DFT results

SrY$_4$Te$_5$ in No. 166 | DFT-r2SCAN | atomic volume: 31 Å3/atom
H$_4$PbNCl$_3$ in No. 146 | rev-vdW-DF2 | computed band gap: 2.7 eV
Na2BiSbO4 in C2 | DFT-r2SCAN | directionally averaged hole effective mass (harmonic mean): 1.108 m₀
CuO in Cmce, +1% uniaxial strain along [100] | DFT (LDA) | average DOS within approximately ±0.2 eV of the Fermi level: 0.755 states/eV per atom
Pt$_4$Cu$_3$Al in No. 139 | LDA (VWN) | average DOS within approximately ±0.2 eV of the Fermi level: 0.391 states/eV per atom
Pb2TiSnO6 in Pmm2 | DFT-r2SCAN | directionally averaged hole effective mass (harmonic mean): 0.605 m₀
lead metaniobate (PbNb$_2$O$_6$) in No. 51, lattice parameters set to BaNb$_2$O$_6$ values | DFT-HSE06 | computed E$_g$ (direct): 3.612 eV | 50th-percentile optical transition energy: 6.725 eV
Nb$_6$MnMg in No. 200 | MACE-MPA-0 (machine-learned potential) | atomic volume: 18 Å3/atom